In₅NAs₃Sb [R3m] by DFT (PBEsol) → min. optical phonon freq. at Γ (imag. as negative) 26.12 cm^-1
BeHg₃S₄ [I4̄2m] by HSE06 hybrid DFT → min. optical phonon freq. at Γ (imag. as negative) 34.15 cm^-1
MnCo2Ga3 [P4/mmm], -3.6% biaxial strain in the (110) plane by DFT (PBEsol) → min. optical phonon freq. at Γ (imag. as negative) 106.6 cm^-1
cadmium oxide [Fm3̄m], (110) biaxial strain, ε = -2.25% by PET-OMAD-S (machine-learned potential) → min. optical phonon freq. at Γ (imag. as negative) 246.0 cm^-1
Mg2C [Fm-3m], -1.5% biaxial strain in the (001) plane by DFT (PBEsol) → min. optical phonon freq. at Γ (imag. as negative) 370.9 cm^-1, direction-averaged optical dielectric constant 8.614, long-wavelength index of refraction (isotropic average) 2.935, birefringence (n_e − n_o) -0.003
Cu₂InGaS₄ [I4̄], [110] axis strained by +1.5%, remaining dimensions unchanged by DFT (PBEsol) → min. optical phonon freq. at Γ (imag. as negative) 75.97 cm^-1
Ta3Ga [Pm-3n] by SevenNet-0 (machine-learned potential) → min. optical phonon freq. at Γ (imag. as negative) 87.61 cm^-1
PbCd2SSe2 [P3m1] by MACE-MPA-0 (machine-learned potential) → min. optical phonon freq. at Γ (imag. as negative) 27.56 cm^-1
In₃AlP₂Sb₂ [Pmm2] by optPBE-vdW → min. optical phonon freq. at Γ (imag. as negative) 29.01 cm^-1
MnRuAl [P4/nmm], cell parameters taken from MnFeAl by HSE06 hybrid DFT → min. optical phonon freq. at Γ (imag. as negative) -215.3 cm^-1
beta-tin by DFT (PBEsol) → min. optical phonon freq. at Γ (imag. as negative) 44.30 cm^-1
Ti₄MoCu₃ [P4/mmm] by DFT (PBEsol) → min. optical phonon freq. at Γ (imag. as negative) 73.92 cm^-1
Zr₂PtNiGe₂ [P4̄m2] by PET-OMat-S (machine-learned potential) → min. optical phonon freq. at Γ (imag. as negative) 122.2 cm^-1, orientation-averaged phonon thermal conductivity at 300 K 8.562 W/(m·K), in-plane (⊥ c) lattice thermal conductivity at 300 K 8.933 W/(m·K), c-axis lattice thermal conductivity at 300 K 7.819 W/(m·K), κ_l,avg (300 K, no isotope scattering) 9.031 W/(m·K)
K₂NaTa₃O₉ [P3̄m1] by MACE-MPA-0+D3(BJ) (machine-learned potential) → min. optical phonon freq. at Γ (imag. as negative) 51.74 cm^-1
Ga2CS [I-42d], -1.2% biaxial strain in the (100) plane by DFT (PBEsol) → min. optical phonon freq. at Γ (imag. as negative) 111.7 cm^-1, direction-averaged optical dielectric constant 7.954, long-wavelength index of refraction (isotropic average) 2.820
FrBe2BO3F2 [R32], -1% biaxial strain in the (0001) plane by r2SCAN meta-GGA → min. optical phonon freq. at Γ (imag. as negative) 60.10 cm^-1, direction-averaged optical dielectric constant 2.309, long-wavelength index of refraction (isotropic average) 1.520, birefringence (n_e − n_o) -0.055